According to HSE06 (relaxed in HSE06), one N atom replacing one O atom in amorphous In-Ga oxide (In:Ga atomic ratio 1:5) (O site, d(Ga–O) = 1.80, 1.85, 1.95 Å in the defect-free cell) (remark: a learned potential made the glass; not checked against measurements, and a related check on crystals missed; one site in one model) has a (+1/0) thermodynamic transition level below the conduction band edge of 1.95 eV, a (0/-1) thermodynamic transition level below the conduction band edge of 0.89 eV, a (+1/-1) thermodynamic transition level above the valence band edge of 1.79 eV, a (+1/0) thermodynamic transition level above the valence band edge of 1.26 eV and a (0/-1) thermodynamic transition level above the valence band edge of 2.33 eV.

At the ωB97M-V//ωB97X-D3(BJ) level, the gas-phase dissociation GaBr3(OMe2)⁺ → GaBr3⁺ + Me2O (remark: not checked against measurements) shows an energy change on dissociation at 0 K of 1.94 eV.

According to dielectric-dependent range-separated hybrid r2SCAN, H adsorbed on free-standing single-layer 2H-WSe2 (remark: the same atoms are lower as another defect; such values missed their lab check) has a (+1/0) thermodynamic transition level above the valence band edge of 1.15 eV, a (+1/0) thermodynamic transition level below the conduction band edge of 1.43 eV, a (+1/0) charge transition level relative to the vacuum level of -4.62 eV, a (0/-1) thermodynamic transition level above the valence band edge of 1.98 eV, a (0/-1) thermodynamic transition level below the conduction band edge of 0.60 eV and a (0/-1) charge transition level relative to the vacuum level of -3.79 eV.

According to PBEsol ΔSCF on HSE06 geometries, an O atom (bonded to 3 Al at 1.81 to 1.98 Å; 4.8 Å from the defect's centre; 1.0 Å into the amorphous Al2O3 from the interface) at an O vacancy (charge 0; 2.0 Å into the amorphous Al2O3 from the interface) in a stack of all-amorphous Al2O3-on-InGaZnO4 stack (remark: atoms' shifts narrowly missed their lab check; one small model of the interface; includes a wider rearrangement of the stack; the band offset between the layers probably has the wrong sign) has an O 1s BE shift (reference: mean peak position inside the amorphous InGaZnO4, defect absent) of 1.04 eV, an initial-state contribution to the O 1s core-level shift relative to the mean line position inside defect-free amorphous InGaZnO4 of -0.07 eV and an O 1s final-state shift, referenced to the mean peak position in the interior of the pristine amorphous InGaZnO4 of 1.11 eV.

At the r2SCAN-D4//ωB97X-D3(BJ) level, the gas-phase dissociation CHF2CHF2 → CHF2CF2 + H (parent molecule: 1,1,2,2-tetrafluoroethane) (remark: not checked against measurements) shows a bond dissociation energy D_0 of 4.13 eV.

According to PBE0-D3(BJ)/SMD//B3LYP-D4, the aqueous cleavage of the Ge-N bond of Ge(OH)3-NHGeH3 (a cluster model of germanium oxynitride) by H3PO4 (associative pathway, 3 additional explicit waters, etchant concentration 1 mol/L) (remark: this method missed its lab check; the change with temperature is unreliable) has a log10 of the per-bond transition state theory rate in s⁻¹ at 80 °C in 1 M etchant of 6.8 and a log10 of the per-bond transition state theory rate in s⁻¹ at 160 °C in 1 M etchant of 7.7.

According to scalar-relativistic MP2, an isolated neutral Ar–Ru atom pair (lowest state found, E(AB) − E(A) − E(B)) (remark: not checked against measurements) has a potential energy of interaction with the atoms 0.3 Å apart of 5612.8 eV, a potential energy of interaction with the atoms 0.35 Å apart of 3895.1 eV, a potential energy of interaction with the atoms 0.4 Å apart of 2703.9 eV, a potential energy of interaction with the atoms 0.45 Å apart of 1935.7 eV, a potential energy of interaction with the atoms 0.5 Å apart of 1426.3 eV and a potential energy of interaction with the atoms 0.6 Å apart of 823.3 eV.

According to DFT (LDA), (La, Ga) co-substituted perovskite CaTiO3 (2 La on Ca sites and 2 Ga on Ti sites per 8 formula units) (one quasi-random cell, stress-free, space group Pm) (remark: not checked against measurements) has a computed electronic band gap of 2.29 eV.

At the r2SCAN+rVV10//rev-vdW-DF2 level, the bond scission of adsorbed CHCHO that gives C2H2* and O* on rhodium (111) (remark: not checked against measurements; the slab's lower magnetic state isn't used) shows a ΔE of reaction with adsorbates at infinite separation of -0.38 eV.

According to DFT (r2SCAN), vacancy-mediated cobalt diffusion in Ti3SiC2 (titanium silicon carbide) in #194 (substituting for Si, as a complex with a vacant Si site) has a net atomic charge of Co from Bader analysis, lowest-energy state of -0.97 e, a Co magnetic moment in the lowest-energy configuration of 0.94 μ_B, a defect-induced volume change upon relaxation, lowest-energy state of 2.0 Å^3, a d_min(Co-Si) in the lowest-energy configuration of 2.35 Å and a d_min(Co-Ti) in the lowest-energy configuration of 2.56 Å.

At the PBEsol ΔSCF on r2SCAN+rVV10 geometries level, a C atom (bonded to 2 H and C, and to Ir of the surface; one of 2 alike) of intact adsorbed C2H4 on clean Ir(111) (adsorbed at an areal density of 0.98/nm²) shows a C 1s BE (vs. EF, one-point calibration to experiment) of 283.11 eV.

At the HSE06 on r2SCAN geometries level, an In atom (neighbours O at 2.05, 2.08, 2.11, 2.17 and 2.26 Å; nearest metal Zn at 3.23 Å; 4.68 Å from the defect) at an O vacancy (charge +1; the missing O was bonded to 1 In, 1 Ga and 1 Zn; nearest metals Ga at 1.6 Å, Zn at 1.7 Å, In at 2.3 Å, Zn at 3.4 Å and In at 3.5 Å) in In-Ga-Zn oxide (amorphous, 5:1:3 metal atomic ratio) (remark: not checked against measurements; a learned potential made the glass; it may ionize in a larger cell; this method's Ga and In couplings were 30 to 70% too small in two measured radicals; the isotropic part lacks core polarization; this form is never the stable one in HSE06) shows an a_iso(¹¹⁵In) of 103 MHz, a ¹¹⁵In hyperfine coupling tensor principal component (smallest in magnitude) of 97.0 MHz, an intermediate-magnitude principal value of the ¹¹⁵In hyperfine tensor of 98.0 MHz and a largest-magnitude principal value of the ¹¹⁵In hyperfine tensor of 112 MHz.

According to r2SCAN-D4//rev-vdW-DF2, the sublimation 1/2 In2(C2H7N2)2(Me)4(s) → InC4H13N2(g) (C2H7N2 has SMILES CN(C)[NH-]) (molecular crystal, space group P-1, 1 formula unit per primitive cell, hypothetical packing copied from the Ga analogue) (remark: the same calculation in rev-vdW-DF2 missed its lab check on differences between like compounds; the real compound may be bridged, and far less volatile) has an electronic sublimation energy (no vibrational corrections) of 152.3 kJ/mol and a ΔH_sub(298 K) of 144.5 kJ/mol.

At the ωB97M(2)//PBE0-D3(BJ) level, gaseous TiCl4 (10 Pa partial pressure, N2 buffer gas at 100 Pa) (remark: not checked against measurements) shows a log10 of the equilibrium monomer fraction at 100 °C, per formula unit of 0.0, a log10 of the equilibrium monomer fraction at 200 °C, per formula unit of 0.0, a log10 of the equilibrium monomer fraction at 300 °C, per formula unit of 0.0 and a log10 of the equilibrium monomer fraction at 400 °C, per formula unit of 0.0.

At the hybrid DFT (HSE06) level, a hydrogen–oxygen defect pair (H(i)–O(i)) in HfZrO4 (HZO) in #7 (chemically ordered alloy, most stable configuration at every charge state) (remark: not checked against measurements) shows a variation in defect formation energy with Fermi level at the top of the valence band, charge state -1, isotropic volume change of -1.5% of 190 meV, a variation in defect formation energy with Fermi level at the top of the valence band, charge state -1, isotropic volume change of +1.5% of -188 meV, a formation energy at -2% (001) biaxial strain relative to the unstrained crystal, charge state -1, Fermi level at the valence band maximum of 146 meV, a formation energy at +2% (001) biaxial strain relative to the unstrained crystal, charge state -1, Fermi level at the valence band maximum of -228 meV, a ΔE^f (q = -1, EF = Ev, σ ∥ [100], ε = -1%) of 23 meV and a ΔE^f (q = -1, EF = Ev, σ ∥ [100], ε = +1%) of -36 meV.

At the r2SCAN+rVV10//rev-vdW-DF2 level, the surface reaction CH3C(CH)(O)O_ads → CH3C(O)O_ads + CH_ads over Ru(10-11) (remark: the same calculation in rev-vdW-DF2 missed its lab check) shows an activation barrier relative to the adsorbed reactant of 0.22 eV.

At the ωB97M-V/SMD//B3LYP-D4 level, the aqueous cleavage of the Si-N bond of Si(OH)2-NH in the ring Si(OH)2NH(SiH2NH)2 (a cluster model of silicon nitride) by water (3 further explicit waters, in pure water, direct path with no adduct) (remark: this method missed its lab check; ωB97M-V's Si-N barriers are far below those from measured etch rates) shows an electronic part (gas phase) of the Gibbs activation barrier at 25 °C of 67.4 kJ/mol, a continuum solvation component of the Gibbs free energy barrier at 25 °C of -25.4 kJ/mol, a ZPE contribution to ΔG‡ at 25 °C of 6.2 kJ/mol, a ΔH‡_thermal (25 °C, excl. ZPE) of -1.2 kJ/mol and a −TΔS contribution to ΔG‡ at 25 °C of 46.5 kJ/mol.

According to LAK on r2SCAN geometries, a Ga atom (neighbours O at 1.82, 1.84 and 1.85 Å; nearest metal Ga at 2.75 Å; 1.92 Å from the defect) with the most spin in its sphere at an O vacancy holding one H (charge 0; as H on metal; the missing O was bonded to 3 Ga; nearest metals Ga at 1.6 Å, Ga at 1.9 Å, Ga at 2.1 Å, Ga at 3.6 Å and Ga at 3.6 Å) in Ga-Zn-O in the amorphous phase (Ga:Zn at. ratio 2:1) (remark: a learned potential made the glass; this form is never the stable one in HSE06) has a spin-up minus spin-down s-electron count in the atomic PAW sphere of 0.071 electrons, a p-orbital spin population in the atom's PAW sphere of 0.091 electrons and a l = 2 spin population in the atom's PAW augmentation sphere of 0.013 electrons.

According to r2SCAN+rVV10, the band of the Si-O stretch of OH bonded to Si (mixed with the motion of the slab's own bonds; symmetric Si-O stretch of OH bonded to Si; 4 modes per cell) at the reacting site before the step O-H* + HfCl4 → O-HfCl3* + HCl on amorphous SiO2 surface model (OH coverage = 4.1 nm⁻²) (slab model with a cell area of 1.5 nm²) (remark: not checked against measurements; one small patch, and a learned potential made the glass) has an IR band intensity per simulation cell (electric field along the surface normal) of 250 km/mol.

According to CCSD(T)//ωB97X-D3(BJ), the gas-phase ion-pair formation e⁻ + ZnEt(OMe) → Zn(OMe)⁻ + C2H5⁺ + e⁻ (remark: not checked against measurements) has a minimum energy thermochemically required for the reaction at 0 K of 9.48 eV.

At the DFT (PBEsol) level, the band of the rock of GeH2 bonded to two Ge (one mode per cell) at the reacting site before the step H* + H* → H2(g) (with both atoms from the first of two neighbouring top atoms that aren't dimerised (GeH-H and GeH-H); each site atom also has an outer H) on Ge(001)(2×1)-H (slab model with a cell area of 2.6 nm²) shows a harmonic frequency ω of 310 1/cm.

At the RPBE//rev-vdW-DF2 level, the ALD surface step MoCl4* + H* → MoCl3* + HCl* on Mo(110) with 10.7 nm⁻² of preadsorbed H (periodic surface cell of 1.12 square nanometres) (remark: it may split as it lands; the barrier may be too high, as the path starts above the reactants' lowest state; only an estimate, as no saddle converged) shows an energy barrier measured from the isolated adsorbed reactants of 2.38 eV.

At the B3LYP-D4/C-PCM with 12 explicit outer waters level, PO2(OH)2⁻ (aq) (tetrahedral geometry, singlet state) shows an average P–O(oxo) bond length of 1.511 Å, a mean bond length ⟨P–OH⟩ of 1.593 Å, an average hydrogen-bond number ⟨NHB⟩ (donor: solute, acceptor: outer waters) of 2 and a mean count of accepted hydrogen bonds from outer-sphere water of 7.

At the DD-PBE0 on HSE06 geometries level, Si on Hf's site next to a vacancy of O in monoclinic HfO2 in P21/c (charge -1, spin 1/2, on the O site with 3 Hf at a mean 2.08 Å, about C1 symmetry, nucleus: Hf with 7 O at 2.03 to 2.25 Å, 3.41 Å from the atom with the most spin) shows a Voronoi atomic spin population ρ of 0.009 electrons.